Calculated properties

## RhPtAgAl intermetallic in F$\bar{4}$3m, #216
TM results
average DOS within approximately ±0.2 eV of the Fermi level: 0.616 states/eV per atom
avg. Fermi velocity v$_{F}$: 4.263 10⁵ m/s

## CaSn$_{4}$Se$_{5}$ (calcium tin selenide) in R$\bar{3}$m, #166
PET-OMat-S (machine-learned potential) results
average volume per atom: 27.8 Å³ per atom